{"formula": "hydroxylated MgO(111) at a bridging-OH coverage of 13.1 per nm²", "case": "band of the rock of CH3 bonded to N (the 2nd highest in wavenumber of 3 such; 3 modes per cell) at the reacting site after the step O-H* + Hf(NMe2)4 → O-Hf(NMe2)3* + HNMe2, 0.9 nm² supercell", "xc": "PBEsol", "remark": "such values missed their lab check in r2SCAN+rVV10; the product may have lower forms", "harmonic wavenumber (intensity-weighted mean) [cm-1]": 1101}
{"formula": "heavily doped AlSb (F-43m) with 3.12% substitution of Al by Cd ([Cd] = 5.4×10²⁰ cm⁻³)", "case": "periodic dopant array, charge state q = 0, cell fixed to the undoped r2SCAN+rVV10 lattice, no SOC", "xc": "TASK on r2SCAN geometries", "remark": "the same calculation in HSE06 missed its lab check", "computed change in the band gap (undoped host with as many holes in jellium) [eV]": 0.019, "optical effective mass (undoped host with as many holes in jellium) [m_e]": 0.410, "unscreened plasma energy (undoped host with as many holes in jellium) [eV]": 1.34}